| Formula | System | Functional | Lattice thermal conductivity κ_L [W m⁻¹ K⁻¹] | Isotopically pure lattice thermal conductivity [W m⁻¹ K⁻¹] | Polycrystalline lattice thermal conductivity (100 nm grain size) [W m⁻¹ K⁻¹] | Lattice thermal diffusivity (D_lat) [mm²/s] | Constant-volume heat capacity [MJ/(m³ K)] | Heat-capacity-weighted anharmonic linewidth-to-frequency ratio in percent |
|---|---|---|---|---|---|---|---|---|
| zinc-blende cobaltous oxide | temp. 300 K | r2SCAN+U | 75 | 75 | 31 | 27 | 2.78 | 0.44 |